Calculated properties

Calculations on a cobalt-for-titanium substitution in titanium silicon carbide in P63/mmc (most favorable crystallographically distinct site) with DFT (r2SCAN) (remark: not checked against measurements) yield a solution energy of Co relative to bulk Co and bulk Ti of 2.98 eV.
With transition-state theory on r²SCAN+rVV10, we obtain for the reaction O-H* + Hf(NMe2)4 → O-Hf(NMe2)3* + HNMe2 (Hf(NMe2)4 = tetrakis(dimethylamido)hafnium) at a full inhibitor layer of aniline (bound by aniline + OH* → C6H6N* + H2O; 4.3 per nm²), less one molecule per cell, on a-InGaZnO4 (6.9 OH/nm²) (1.16 nm² surface unit cell, gas-phase pressure of 10 Pa) (remark: not checked against measurements; one patch of a glass that a learned potential made; the slab has a lower form; with estimated vibrations) a log10(r_net / s⁻¹) per site at 150 °C, competing reactions neglected of -6.8, a log10(r_net / s⁻¹) per site at 250 °C, competing reactions neglected of -6.7 and a log10(r_net / s⁻¹) per site at 350 °C, competing reactions neglected of -6.7.